Calculated properties

amorphous SiO2 with 4.1 OH per nm², band of the antisymmetric Si-C stretch of CH3 bonded to Si (mixed with the rock of CH3 bonded to Si; skeletal bend at Si bonded to two C, N and O; one mode per cell) at the reacting site after the step O-H* + SiMe3(NC4H8) → O-SiMe2(NC4H8)* + CH4, 1.5 nm² cell; r2SCAN+rVV10 (remark: one small patch, and a learned potential made the glass; the product may have lower forms); average bond length for the stretching mode 1.851 Å; k_∥ (Cartesian, interatomic, along the bond) 15.8 eV/Å²; relative contribution of the named vibration to the band 48 %